DFT results

Within ωB97X-D3(BJ), the gas-phase protolysis ScBr2I + HI → ScBrI2 + HBr is found to have a length of the newly formed Sc–I bond in the first product of 2.60 Å, a BO_Mayer(Sc–I) of the new bond in product 1 of 1.19, a Sc Hirshfeld charge (first product) of 0.51 e, a length of the newly formed H–Br bond in the second product of 1.42 Å and a Mayer bond order between the newly bonded H and Br atoms in the second product of 0.99.